Simulation summary

Formula  System  Method  r(Mo–O_carboxyl) [angstrom]  Mo–N coordination bond length for the ligand's amine group [angstrom]  Shortest Mo–Ow bond distance [angstrom]  Mo–H2O bond length (max) [angstrom]
aqueous [Mo(C2H4NO2)(H2O)4]²⁺ ion  octahedral, quartet, ligand bound by 1 amine N and 1 carboxyl O; ligand, in any protonation state: glycinate  B3LYP-D4/C-PCM with no outer waters  2.052  2.182  2.146  2.179